Simulation summary

With DFT-LDA, we obtain for the (100) facet of α-caesium bifluoride (space group I4/mcm) (9.2 Å thick film) an electron affinity of 1.00 eV.
Calculations on the (100) facet of HfO2 (hafnium dioxide) (space group P42/nmc) (9.0 Å thick film) with DFT (PBE) yield an electron affinity of 1.95 eV. In the lab, HfO2 (phase not stated) shows an electron affinity of 2.7 eV.